Simulation summary

Compound; Symmetry; Case; Method; Remark; Result
ordered Ga0.5Al0.5; No. 166; substitutional Sn impurity at the Ga site (Sn_Ga), 12.5% Sn doping; vdW-DF-cx; doubtful: the k-mesh, or the interpolation on it, may be too coarse; DOS within ~0.4 eV of E_F 0.408 states/eV per atom
GeNi3Pd3Si2; No. 143; substitutional Zn impurity at the Si site (Zn_Si) (next to 3 Ni and 6 Pd), 1-in-6 replacement; DFT (PBE); -; DOS within ~0.4 eV of E_F 0.369 states/eV per atom
Al2C2Nb3Ti; No. 156; neutral vacant C site (Va_C) (next to 3 Nb and 3 Ti), 32-atom simulation cell; DFT (r2SCAN); -; DOS within ~0.4 eV of E_F 0.443 states/eV per atom
Hf2Ti2C3N; R3m; -; DFT (PBEsol); -; DOS within ~0.4 eV of E_F 0.194 states/eV per atom
Se2Te2VW; No. 187; substitutional I impurity at the Te site (I_Te), 1-in-8 replacement; DFT (PBE); -; "DOS within ~0.4 eV of E_F 0.285 states/eV per atom; spin polarisation of the electronic states near the Fermi level -40.32 %; net spin magnetisation per cell 3 μB; max. atomic spin moment m_s 1.064 μB"
Zr; Fm-3m; neutral O interstitial, 27-atom cell; DFT (PBEsol); -; DOS within ~0.4 eV of E_F 1.303 states/eV per atom
NbO4W; No. 187; neutral vacant Nb site (Va_Nb), 24-atom simulation cell; BLYP; doubtful; DOS within ~0.4 eV of E_F 0.176 states/eV per atom
Ge8Mo2TiW; No. 6; -; DFT (PBEsol); -; "DOS within ~0.4 eV of E_F 0.349 states/eV per atom; energy of mixing ΔE_mix (reference states: TiMo3Ge8 and TiW3Ge8, both in space group Pm) -0.438 meV/atom"
Ta3NbS8; C2/m; -; rev-vdW-DF2; -; DOS within ~0.4 eV of E_F 0.464 states/eV per atom
Mo2Pt2SSe4Te3; Pm; -; DFT (r2SCAN); -; DOS within ~0.4 eV of E_F 0.455 states/eV per atom
Co4ScZr; No. 216; -; DFT (PBEsol); -; DOS within ~0.4 eV of E_F 1.226 states/eV per atom
ThCr2Si2-type As2BaRh2; -; substitutional Pt impurity at the Rh site (Pt_Rh), 25% Pt doping; rSCAN; -; DOS within ~0.4 eV of E_F 0.738 states/eV per atom
MoSe4Te4Ti3; No. 156; -; rev-vdW-DF2; -; DOS within ~0.4 eV of E_F 0.559 states/eV per atom
Al3Pt2; No. 164; substitutional Ga impurity at the Al site (Ga_Al) (6-fold site), 1-in-18 replacement; DFT (PBE); -; DOS within ~0.4 eV of E_F 0.196 states/eV per atom
niobium diarsenide (NbAs2); No. 139; substitutional Ti impurity at the Nb site (Ti_Nb), 11.1% Ti doping; DFT (r2SCAN); -; DOS within ~0.4 eV of E_F 0.436 states/eV per atom
MoRe3Te8; No. 6; -; r2SCAN+rVV10; -; DOS within ~0.4 eV of E_F 0.430 states/eV per atom